Calculated properties

Formula	Symmetry	Case	Functional	Remark	Result
ZnO	-	vacant zinc site complexed with a substitutional nitrogen impurity at the oxygen site, charge 0, spin 1/2, about C1 symmetry, nucleus: Zn with 4 O at 1.93 to 2.07 Å, 2.9 Å from the atom with the most spin	DD-PBE0 on HSE06 geometries	this charge is never the stable one	C_Q(⁶⁷Zn) 24.3 MHz; net unpaired spin inside the atomic Voronoi polyhedron 0.003 electrons
InGaZnO4	P2/m	substitutional iron impurity at the gallium site, Ga and Zn ordered in rows, charge +1, spin 2, about Cs symmetry, nucleus: Zn with 4 O at 1.97 to 2.00 Å, 3.33 Å from the atom with the most spin, mean of 2 alike	PBEsol on HSE06 geometries	the sign means little, as η is near 1	C_Q(⁶⁷Zn) 8.86 MHz